Boltzmann equation in the hybrid HSE06, with Bi's mass set to 96 gives the bismuth nickel oxide Bi₂NiO₆ [P4₂/mnm] (temperature: 300, mass of: Bi, mass: 96.0) a mean relative phonon linewidth at 300 K (BTE, HSE06, one element's mass changed) of 1.18 %, a coherence fraction κ_C/κ_L at 300 K (HSE06 phonon BTE, one element's mass changed) of 2.72 %, a four-phonon scattering fraction for heat-carrying phonons at 300 K (BTE, HSE06, one element's mass changed) of 7.4 % and a MFP above which phonons carry half of the heat at 300 K (HSE06 Boltzmann transport, mass of one element altered) of 50.2 nm.

Boltzmann equation in the hybrid HSE06, with H's mass set to 4 gives Ca₂Ga₂SiO₆(OH)₂ [I4̄2m] (temperature: 300, mass of: H, mass: 4.0) a mean relative phonon linewidth at 300 K (BTE, HSE06, one element's mass changed) of 42.59 %.